Computed values

RPA@r2SCAN run on NbMo3Co3 in P-6m2 finished: formation energy per atom = -0.02 eV atom⁻¹
DFT (PBEsol) run on MgZn3Te4 in P3m1 finished: formation energy per atom = -0.49 eV atom⁻¹
DFT (LDA) run on Na2AuSn3 in P63/mmc (remark: doubtful: it includes the strain energy of another functional's geometry) finished: formation energy per atom = -0.29 eV atom⁻¹
DFT (r2SCAN) run on La2Pd6SnGe in C2/m finished: formation energy per atom = -0.74 eV atom⁻¹